{"formula": "monoclinic HfO2", "sg": "P21/c", "case": "As on Hf's site, net spin 1 μB at charge -2 and 0 μB at charge -3", "xc": "DFT (r2SCAN)", "remark": "one charge is never the lowest (negative U); the same atoms are lower as another defect; such barriers missed their lab check, and real ones can be far lower", "classical thermal barrier for electron capture from the 1D configuration-coordinate model, starting charge state -2 [eV]": 0.17, "E_b (Marcus), electron capture, q = -2 [eV]": 0.15}
{"formula": "β-Si₃N₄", "sg": "P6₃/m, no. 176", "case": "vacancy–vacancy complex (Va(Si)–Va(N)), at the N site with 3 Si neighbors (average distance 1.73 Å), spin moment 3 μB in the +2 charge state and 2 μB in the +1 charge state", "xc": "HISS", "remark": "the same atoms are lower as another defect; the spin is unsure; a real capture probably passes through an excited state; such barriers missed their lab check, and real ones can be far lower", "classical barrier to hole trapping by the defect in charge state +1, from configuration-coordinate curves [eV]": 0.00, "hole capture barrier from Marcus theory (initial charge state +1) [eV]": 0.00}
{"formula": "β-Ga₂O₃", "sg": "C2/m, no. 12", "case": "Cr at the Ga position, at the Ga site with 6 O neighbors (average distance 2.00 Å), spin moment 2 μB in the +1 charge state and 3 μB in the 0 charge state", "xc": "hybrid DFT (HSE06)", "remark": "such barriers missed their lab check, and real ones can be far lower", "classical thermal barrier for electron capture from the 1D configuration-coordinate model, starting charge state +1 [eV]": 0.99, "E_b (Marcus), electron capture, q = +1 [eV]": 1.12}
{"formula": "Si-I", "case": "vacancy–Sn complex (Va(Si)–Sn(Si)), spin state with total moment 1 μB for defect charge +1 and 2 μB for defect charge 0", "xc": "DFT (r2SCAN)", "remark": "it has rearranged away from the named sites; the spin is unsure; depends on the cell's size; such barriers missed their lab check, and real ones can be far lower", "classical barrier to hole trapping by the defect in charge state 0, from configuration-coordinate curves [eV]": 0.17, "hole capture barrier from Marcus theory (initial charge state 0) [eV]": 0.11}